formula & space group & system & functional & result \\
\hline
SrAu2PdGe & Imm2 & - & HSE06 hybrid DFT & DOS within ~0.2 eV of EF 0.375 states/eV per atom \\
Pt4Pd3Si & I4/mmm & +2.25% shear, axes [110] and [001] & HSEsol & DOS within ~0.2 eV of EF 0.705 states/eV per atom; strain-induced change in total energy 1.810 meV per atom; stress in shear 1.787 GPa \\